According to r²SCAN, AuAg9In2 (space group Cmmm, #65) (P = 6 GPa) has a first-shell In bond distance (max.) of 2.942 angstrom and a volume strain εV of -5.031 %. According to GGA-PBEsol, InGaN2 (space group Cm, #8) (-3% [001] uniaxial strain) has a first-shell In bond distance (max.) of 2.158 angstrom and a mean transverse normal strain of 0.898 %.